{"formula": "tungsten diffusion along the Σ5 (210)[001] symmetric tilt grain boundary in fcc iridium", "xc": "RPBE", "remark": "the same calculation in r2SCAN missed its lab check", "activation energy for migration of the W–vacancy pair on Ir sites along [001] [eV]": 1.59, "activation energy for migration of the W–vacancy pair on Ir sites along [12̄0] [eV]": 1.81, "activation energy for migration of the W interstitial or interstitialcy along [001] [eV]": 1.56, "activation energy for migration of the W interstitial or interstitialcy along [12̄0] [eV]": 1.86}